DFT results

Task: estimate the TPSS result for rhombohedral HfSe2 (R-3m) (remark: doubtful: it includes the strain energy of another functional's geometry).
Answer: ΔE_f -1.4 eV atom⁻¹

Task: estimate the DFT (LDA) result for Pb2HgS3 (Immm).
Answer: ΔE_f -0.4 eV atom⁻¹

Q: What does DFT (LDA) give for Ni5AlSe2 (I4/mmm)?
A: The ΔE_f is -0.4 eV atom⁻¹.

Task: estimate the DFT (LDA) result for BeNa2GeO4 (I-4) (remark: doubtful: it includes the strain energy of another functional's geometry).
Answer: ΔE_f -2.3 eV atom⁻¹